First-principles data

Calculations on rhombohedral Ba2LaTaO6 in R-3 (under biaxial strain of +2.4% in the (10-10) plane, other dimensions fixed) with TASK yield a computed direct gap Eg,dir of 4.882 eV.
With hybrid DFT (HSE06), we obtain for cubic K2YO6I in Fm-3m ((001) plane strained biaxially by +1%) a computed direct gap Eg,dir of 4.287 eV, a strain energy per atom of 2.503 meV per atom and a mean biaxial stress (tension positive) of 2.812 GPa.